Calculated properties

- InSbSSe2 in P3m1, two-dimensional crystal, 1 layer thick: HLE17 (remark: doubtful) IP 6.90 eV
- KN3 (potassium azide) in R-3m, (11-20) surface plane, 6.2 Å thin film: r2SCAN+rVV10 IP 4.83 eV
- (0 0 1)-oriented perovskite cadmium metastannate surface, 11.0 Å thin film: WC IP 6.66 eV
- (11-20)-oriented ZnCaPH surface in R-3m, 9.9 Å thin film: vdW-DF3-opt1 IP 4.16 eV
- LiGaO2 (lithium gallium oxide) in I-42d, (1 1 0) surface plane, 6.3 Å thin film: r2SCAN IP 6.53 eV
- CsPrS2 in R-3m, (11-20) surface, 4.2 Å film: r2SCAN IP 4.07 eV
- Ga3AlN4 in Cm, (010) surface, 7.9 Å film: r2SCAN+D3(BJ) IP 5.94 eV
- (0 1 0)-oriented SnCsFBr2 surface in P2_1/m, 10.9 Å thin film: PBEsol IP 5.08 eV
- CrCl3 (chromium trichloride), two-dimensional crystal: HSE06 IP 8.53 eV
- (1 0 0)-oriented GaIn5Sb6 surface in C2, 13.7 Å thin film: PBEsol+D3(BJ) IP 4.43 eV
- (10-10)-oriented RhKSe2 surface in P-3m1, 9.9 Å thin film: r2SCAN+rVV10 IP 4.23 eV
- (0 1 0)-oriented Sn5PbTe6 surface in C2/m, 20.1 Å thin film: HSEsol IP 4.65 eV